* Ru-on-Ru(0001) thermal ALD (Ru(η4-C4H6)(PhEt) → O2 → CH3OH), doses: 10 Pa for 2 s then 100 Pa for 10 s then 100 Pa for 10 s, with 5 s purges, PhEt: ethylbenzene: a mean-field microkinetic model on RPBE//rev-vdW-DF2 (worse than guessing on published processes) (remark: this model missed its lab check; the precursor already loosens a ligand as it lands; the model has no sink for the precursor's carbon, so any that stays limits growth; no sign that the precursor is stable) upper temperature limit of the ALD window (scanned from 50 to 400 °C) 400 °C
* thermal Mo ALD on Mo(321) from cyclopentadienylmolybdenum dicarbonyl nitrosyl followed by O2, doses: 10 Pa for 2 s then 100 Pa for 10 s, with 5 s purges: a mean-field microkinetic model on rev-vdW-DF2 (worse than guessing on published processes) (remark: this model missed its lab check; every site acts as a step edge in the model; the model has no sink for the precursor's carbon, so any that stays limits growth; no sign that the precursor is stable; saturation is unsure, as dense layers rebuild the surface; rests on which adsorbates are assumed to crowd each other; the precursor may go on decomposing, so the real window may end far lower; the film may be impure) upper temperature limit of the ALD window (scanned from 50 to 400 °C) 400 °C
* CpRh(C2H4)2/purge/O2/purge sequence for thermal Rh ALD on Rh(211), doses: 10 Pa for 2 s then 100 Pa for 10 s, with 5 s purges: a mean-field microkinetic model on rev-vdW-DF2 (worse than guessing on published processes) (remark: this model missed its lab check; every site acts as a step edge in the model; the precursor already loosens a ligand as it lands; the model has no sink for the precursor's carbon, so any that stays limits growth; no sign that the precursor is stable; saturation is unsure, as dense layers rebuild the surface; the precursor may go on decomposing, so the real window may end far lower; the film may be impure) upper temperature limit of the ALD window (scanned from 50 to 400 °C) 400 °C
* thermal-mode ALD Ir on Ir(111) (precursor: IrCl(CO)3, co-reactant: N2O), doses: 10 Pa for 2 s then 100 Pa for 10 s, with 5 s purges: a mean-field microkinetic model on r2SCAN+rVV10//rev-vdW-DF2 (worse than guessing on published processes) (remark: this model missed its lab check; the model has no sink for the precursor's carbon, so any that stays limits growth; no sign that the precursor is stable; near this end, a gap in growth may be false, as a full layer can jam in the model; near this end, growth may be false, as it's under a layer whose volatility is assumed) upper temperature limit of the ALD window (scanned from 50 to 400 °C) 275 °C
* thermal ALD of Ni2Si on Ni-terminated δ-Ni2Si(100) (axes b < a < c) from NiCp2, then Si2Cl6, then H2, doses: 10 Pa for 2 s then 100 Pa for 10 s then 100 Pa for 10 s, with 5 s purges: a mean-field microkinetic model on optB88-vdW//rev-vdW-DF2 (worse than guessing on published processes) (remark: this model missed its lab check; the model has no sink for the precursor's carbon, so any that stays limits growth; no sign that the precursor is stable; a dose's limit may be the assumed depth at some temperatures) upper temperature limit of the ALD window (scanned from 50 to 400 °C) 400 °C
* thermal-mode ALD of NbSi2, step 1 NbI5, step 2 SiH2I2, on the Si-terminated NbSi2(10-12) growth surface, doses: 10 Pa for 2 s then 100 Pa for 10 s, with 5 s purges: a mean-field microkinetic model on optB88-vdW//rev-vdW-DF2 (worse than guessing on published processes) (remark: this model missed its lab check; saturation is unsure, as dense layers rebuild the surface; a dose's limit may be the assumed depth at some temperatures; near this end, the outcome rests on a by-product's vapour pressure, which is very unsure) upper temperature limit of the ALD window (scanned from 50 to 400 °C) 175 °C
* Co(tmeda)Cl2/Si2H6 thermal ALD of CoSi2 on Si-terminated CoSi2(111), doses: 10 Pa for 2 s then 100 Pa for 10 s, with 5 s purges, tmeda: tetramethylethylenediamine: a mean-field microkinetic model on r2SCAN+rVV10//rev-vdW-DF2 (worse than guessing on published processes) (remark: this model missed its lab check; growth from the precursor alone may be false; the precursor already loosens a ligand as it lands; the model has no sink for the precursor's carbon, so any that stays limits growth; no sign that the precursor is stable; some by-products' volatility is assumed; saturation is unsure, as dense layers rebuild the surface; a dose's limit may be the assumed depth at some temperatures) upper temperature limit of the ALD window (scanned from 50 to 400 °C) 400 °C